We ran RPBE ΔSCF on r2SCAN+rVV10 geometries on a C atom (bonded to 2 H, N and C; one of 2 alike) of intact adsorbed HNEt2 on bare Mo(110) (coverage 0.89 per nm²) (remark: not checked against measurements) and found that its core-level C 1s binding-energy shift (relative to C bonded to 2 H, N and C in gaseous HNEt2, after adding the adsorbate-free surface's work function) is -0.73 eV.